Simulation summary

At the HSE06 ΔSCF on r2SCAN+rVV10 geometries level, a Ru atom (in HO2Ru; bonded to H and 2 O, and to C of the surface) of reacted RuO4 (split into HORu (with H from the slab, on C) and 3 × O (on Si)) on silicon (111) surface with one CH3 bonded to every outermost atom (θ = 0.87 nm⁻²) (remark: not checked against measurements; other products may be lower; less sure, as electrons probably drifted into a level that the hole pulls down; less sure for a transition metal in a compound) shows a ΔE_B(Ru 3d5/2) relative to Ru bound to 4 O in RuO4(g) of -10.72 eV.

According to PBEsol ΔSCF on r2SCAN+rVV10 geometries, a Ru atom (in a molecule with no bond to the surface; bonded to 10 C) of intact adsorbed (2,4-dimethylpentadienyl)(ethylcyclopentadienyl)ruthenium on hydroxylated alpha-phase Al2O3 (0001) with 15.3 × 10¹⁴ bridging OH groups per cm² (θ = 0.73 nm⁻²) (remark: not checked against measurements; less sure for a transition metal in a compound) has a core-level Ru 3d5/2 binding-energy shift (relative to Ru bonded to 10 C in gaseous Ru(EtCp)(dmpd)) of -0.84 eV.